Crystal & Symmetry & Case & Functional & Remark & Result \\
\hline
Fe9MnPtPd & Pm & - & PBEsol & - & density of states within about 0.4 eV of the Fermi energy 1.095 states/eV per atom; degree of spin polarisation around E$_{F}$ -7.91 %; largest local spin magnetic moment μ$_{spin}$ 2.695 Bohr magnetons \\
trigonal HfZrCrN$_{3}$ & P3m1 & fixed CrTiHfN$_{3}$ cell & PBE & - & density of states within about 0.4 eV of the Fermi energy 0.249 states/eV per atom; largest local spin magnetic moment μ$_{spin}$ 2.105 Bohr magnetons \\
trigonal Sn$_{3}$STe$_{2}$ & P$\bar{3}$m1 & P$\bar{3}$m1 ordering, 17% unlike pairs & PBE & - & density of states within about 0.4 eV of the Fermi energy 0.083 states/eV per atom; energy relative to the P$\bar{3}$m1 ordering with 33% unlike pairs 0.479 meV atom⁻¹ \\
orthorhombic MoCr$_{2}$O$_{9}$ & Cmmm & fixed W$_{2}$MoO$_{9}$ cell & LDA & - & density of states within about 0.4 eV of the Fermi energy 0.418 states/eV per atom; largest local spin magnetic moment μ$_{spin}$ 0.000 Bohr magnetons \\
cubic In$_{2}$CuO$_{4}$ & Fd$\bar{3}$m & - & PBEsol & - & density of states within about 0.4 eV of the Fermi energy 0.525 states/eV per atom; degree of spin polarisation around E$_{F}$ -69.14 %; isotropic shear modulus μ (Hill approximation) 38.92 GPa; VRH Young's modulus 107.2 GPa; stiffness matrix element C11 178.6 GPa; stiffness matrix element C12 129.2 GPa \\
monoclinic MoTiHf$_{2}$Si$_{2}$ & P2$_{1}$/m & under biaxial strain of +2.4% in the (010) plane & PBE & - & density of states within about 0.4 eV of the Fermi energy 0.625 states/eV per atom; largest local spin magnetic moment μ$_{spin}$ 0.000 Bohr magnetons; strain energy 13.60 meV atom⁻¹; mean biaxial stress (tension positive) 5.213 GPa \\
NaCl-type CuO & - & - & PBEsol & - & density of states within about 0.4 eV of the Fermi energy 0.720 states/eV per atom; highest phonon frequency at q = 0 for the cell used in the calculation 389.8 cm⁻¹ \\
trigonal V$_{3}$Nb$_{2}$ZrN$_{6}$ & P3m1 & +1% uniaxial deformation along [0001] & PBE & - & density of states within about 0.4 eV of the Fermi energy 0.399 states/eV per atom; strain energy 1.580 meV atom⁻¹; σ (uniaxial, tension positive) 5.453 GPa \\
monoclinic SnVS$_{4}$ & P2/m & fixed VSnSe$_{4}$ cell & r2SCAN & - & density of states within about 0.4 eV of the Fermi energy 0.519 states/eV per atom; largest local spin magnetic moment μ$_{spin}$ 1.195 Bohr magnetons \\
WSeO6 & Cmm2 & on the lattice of WMoO6 & revTPSS & - & density of states within about 0.4 eV of the Fermi energy 0.266 states/eV per atom \\
Pt4S3Se3Te2 & Pm & - & LAK & - & density of states within about 0.4 eV of the Fermi energy 0.338 states/eV per atom \\
orthorhombic TiWO$_{4}$ & Pmn2$_{1}$ & under 4 GPa & r2SCAN & - & density of states within about 0.4 eV of the Fermi energy 0.400 states/eV per atom \\
Sn3C2Ge & P63mc & - & rSCAN & - & density of states within about 0.4 eV of the Fermi energy 0.158 states/eV per atom \\
HfZr2NbO8 & P-4m2 & +0.75% biaxial strain in the (001) plane & PBE & doubtful: the average over energy may be far from the value at the Fermi level itself, and can even change the other way & density of states within about 0.4 eV of the Fermi energy 0.253 states/eV per atom \\
rhombohedral Pd$_{3}$CoSi$_{8}$ & R$\bar{3}$m & - & BLYP & - & density of states within about 0.4 eV of the Fermi energy 0.275 states/eV per atom \\
Ti3Ta3Ru4Cu2 & P-3m1 & +2.4% biaxial strain in the (0001) plane, other dimensions held & r2SCAN+rVV10 & doubtful: the average over energy may be far from the value at the Fermi level itself, and can even change the other way & density of states within about 0.4 eV of the Fermi energy 0.550 states/eV per atom \\